crystal & space group & case & theory & remark & surface energy [J/m²] \\
\hline
monoclinic CuP₁₅ & P2₁/c & (021) surface & r2SCAN & perhaps lowered by a distortion & 0.14 \\
monoclinic B₂SO₆ & P2₁/c & (010) surface & r2SCAN & - & 0.17 \\
Sc2C3 & I4/mmm & (211) surface & r2SCAN & - & 1.71 \\
tetragonal MgCoGa₂ & I4/mmm & (111) surface & r2SCAN & perhaps lowered by a distortion & 0.63 \\
monoclinic Cu₂BeSiTe₄ & Pc & (210) surface & r2SCAN & - & 0.40 \\
orthorhombic Lu₂Mn₂B₇C & Pmc2₁ & (112) surface & r2SCAN & - & 2.48 \\
rhombohedral Ba₃Y₄O₉ & R32 & (01-15) surface & r2SCAN & - & 1.02 \\
triclinic Cs₂₄Sn₇As₂Te₂₃ & P1 & (-111) surface & r2SCAN & - & 0.17 \\
orthorhombic CuHgTeI & Pmma & (012) surface & r2SCAN+rVV10 & - & 0.31 \\
tetragonal CuPO₃ & I-4 & (112) surface & r2SCAN & perhaps lowered by a distortion & 0.37 \\
orthorhombic LaTa₃O₉ & Pnma & (010) surface & r2SCAN & - & 1.27 \\
Ba3Sr9Bi4I4Br8 & C2 & (20-1) surface & r2SCAN & - & 0.24 \\
orthorhombic Sc₅CoGa₂ & Pbam & (100) surface & r2SCAN & - & 1.27 \\
MgCd4O5 & I4/m & (100) surface & r2SCAN & - & 1.02 \\
monoclinic IrCu₂Zn & C2/m & (001) surface & r2SCAN & - & 1.52 \\
orthorhombic TaPt₂ & Pnma & (100) surface & r2SCAN & - & 2.17 \\